Within r²SCAN+rVV10, antiperovskite Ba₃SnO in Pm-3m, no. 221 is found to have an electronic DOS at the Fermi energy of 0.023 per eV per atom.
Within DFT (r2SCAN), Sr₄Pt₃Ge in Pmm2, no. 25 is found to have an electronic DOS at the Fermi energy of 0.42 per eV per atom.
Within r²SCAN+rVV10, SrLa5P6 in C2/m is found to have an electronic DOS at the Fermi energy of 0.62 per eV per atom.
Within DFT (r2SCAN), TaCu4Au5 in P4/mmm is found to have an electronic DOS at the Fermi energy of 0.36 per eV per atom.
Within DFT (r2SCAN), Sc₃Cu₂Ga in P4/mmm, no. 123 is found to have an electronic DOS at the Fermi energy of 0.62 per eV per atom.
AlSbSe₄ in C2/m, no. 12 was studied in r²SCAN+rVV10, where its electronic DOS at the Fermi energy equals 0.30 per eV per atom.
Sc₂RhAu₆ in C2/m, no. 12 was studied in DFT (r2SCAN), where its electronic DOS at the Fermi energy equals 0.32 per eV per atom.
Y₂Ir in Pnma, no. 62 was studied in DFT (r2SCAN), where its electronic DOS at the Fermi energy equals 1.00 per eV per atom.
Within DFT (r2SCAN), La₂CoN₃ in Immm, no. 71 is found to have an electronic DOS at the Fermi energy of 0.25 per eV per atom.
IrAgGa₄ in Cmmm, no. 65 was studied in DFT (r2SCAN), where its electronic DOS at the Fermi energy equals 0.24 per eV per atom.
NiRh3B3 in R-3 was studied in DFT (r2SCAN), where its electronic DOS at the Fermi energy equals 0.31 per eV per atom.
Within DFT (r2SCAN), FeNi₃Pt₄ in I4/mmm, no. 139 is found to have an electronic DOS at the Fermi energy of 0.87 per eV per atom.
Within DFT (r2SCAN), Mg₂IrGa₃ in P6₃/mmc, no. 194 is found to have an electronic DOS at the Fermi energy of 0.34 per eV per atom.
PdAg₂Zn in P4/mmm, no. 123 was studied in DFT (r2SCAN), where its electronic DOS at the Fermi energy equals 0.21 per eV per atom.
YPt₂Sn₂ in P4/nmm, no. 129 was studied in DFT (r2SCAN), where its electronic DOS at the Fermi energy equals 0.49 per eV per atom.
CoPd2Al8 in C2/m was studied in DFT (r2SCAN), where its electronic DOS at the Fermi energy equals 0.26 per eV per atom.
Within DFT (r2SCAN), LiGe in I4₁/a, no. 88 is found to have an electronic DOS at the Fermi energy of 0.056 per eV per atom.
Within DFT (r2SCAN), YNiSi2 in R-3m is found to have an electronic DOS at the Fermi energy of 0.30 per eV per atom.
Sc₄HfAg₃ in P4/mmm, no. 123 was studied in DFT (r2SCAN), where its electronic DOS at the Fermi energy equals 0.89 per eV per atom.
Ni₂₀Zn₃P₆ in Fm-3m, no. 225 was studied in DFT (r2SCAN), where its electronic DOS at the Fermi energy equals 0.29 per eV per atom.
Mg2Cu7Al12 in P-6 was studied in DFT (r2SCAN), where its electronic DOS at the Fermi energy equals 0.25 per eV per atom.
Ni₂CuSn in Pmmn, no. 59 was studied in DFT (r2SCAN), where its electronic DOS at the Fermi energy equals 0.51 per eV per atom.
Within DFT (r2SCAN), Nb₆CoAl in Pm-3, no. 200 is found to have an electronic DOS at the Fermi energy of 1.00 per eV per atom.
Within DFT (r2SCAN), Sc₂Rh₂GaAl₃ in Cm, no. 8 is found to have an electronic DOS at the Fermi energy of 0.58 per eV per atom.
YPt₃Cu₂ in P6/mmm, no. 191 was studied in DFT (r2SCAN), where its electronic DOS at the Fermi energy equals 0.49 per eV per atom.
Within DFT (r2SCAN), CaY3Ir8 in R3m is found to have an electronic DOS at the Fermi energy of 0.74 per eV per atom.
Within DFT (r2SCAN), GdZn₂ in Imma, no. 74 is found to have an electronic DOS at the Fermi energy of 0.70 per eV per atom.
Ba₃Rh₄Sn₁₆ in I4/mmm, no. 139 was studied in DFT (r2SCAN), where its electronic DOS at the Fermi energy equals 0.45 per eV per atom.
YPt₉Sn₂ in P4/mmm, no. 123 was studied in DFT (r2SCAN), where its electronic DOS at the Fermi energy equals 0.47 per eV per atom.
Within DFT (r2SCAN), Ba2Ag2Au4Al in I4/mmm is found to have an electronic DOS at the Fermi energy of 0.33 per eV per atom.
Within DFT (r2SCAN), Sr4Ag3Ge in Pmm2 is found to have an electronic DOS at the Fermi energy of 0.64 per eV per atom.
ScAgZnSn in Pmmm, no. 47 was studied in DFT (r2SCAN), where its electronic DOS at the Fermi energy equals 0.48 per eV per atom.